Q: What does B3LYP-D4/C-PCM with no outer waters give for aqueous [Bi(OH)2(H2O)4]⁺ (roughly octahedral, singlet)?
A: The shortest bond length from Bi to hydroxide is 2.136 Å, the longest bond length from Bi to hydroxide is 2.148 Å, the shortest bond length from Bi to water is 2.483 Å and the longest bond length from Bi to water is 2.966 Å.